{"formula": "bare Ru(0001) surface", "case": "surface Ru atom (bonded to H and 9 Ru; level with the adsorbate-free surface's top heavy atom; one of 4 alike) beside reacted Ru(EtCp)2 (split into C14H16Ru (on Ru) and 2 × H (on Ru)), at a coverage of 0.99/nm²", "xc": "r²SCAN+rVV10", "remark": "other products may be lower", "d_Ru-H [Å]": 1.86, "minimum Ru–Ru bond length [Å]": 2.58, "length of the longest ruthenium–ruthenium bond [Å]": 2.74}